Simulation summary

## CeCdV2O8 (I-4m2)
r²SCAN results
Bader partial charge averaged over Ce sites: 2.49 e
Bader partial charge averaged over Cd sites: 1.47 e
Bader partial charge averaged over V sites: 2.26 e
Bader partial charge averaged over O sites: -1.06 e

## MnPd3Pt3 (R-3, #148)
r²SCAN results
elastic tensor component C15: 18.6 GPa